{"compound": "In3Li4ScTe8", "space_group": "C2/m, No. 12", "method": "MS0", "remark": "doubtful: it includes the strain energy of another functional's geometry", "energy of mixing from LiScTe2 and LiInTe2 in the Pnnm structure [meV/atom]": 8.717}
{"compound": "InLi2ScTe4", "space_group": "Fdd2, No. 43", "method": "r2SCAN", "energy of mixing from LiScTe2 and LiInTe2 in the Pnnm structure [meV/atom]": 12.96}